{"formula": "B at the Σ = 9 (221)[11̄0] symmetric tilt grain boundary in fcc Cu", "case": "with 1.3 solute atoms per square nanometre", "xc": "DFT (PBEsol)", "remark": "the same calculation in r2SCAN missed its lab check", "energy change on moving the solute from its most stable bulk Cu site to the most stable segregation site (negative if bound) [eV]": -1.43}